At the DFT-r2SCAN level, In$_7$Ga$_2$Bi$_2$ (space group No. 12) shows a Re ε$_r$ at 633 nm wavelength of -36 and an imaginary part of the relative permittivity at 633 nm of 25.